DFT results

Task: estimate the DD-PBE0 on HSE06 geometries result for the Ca_Zr-Si_Zr complex in m-ZrO2 (charge -1, spin 1/2, about C1 symmetry, nucleus: Zr with 7 O at 2.07 to 2.26 Å, 2.26 Å from the atom with the most spin) (remark: this charge is never the stable one; the isotropic part is numerically unsure by about 3 MHz; the isotropic part lacks core polarization).
Answer: isotropic component of the ⁹¹Zr hyperfine tensor 11.2 MHz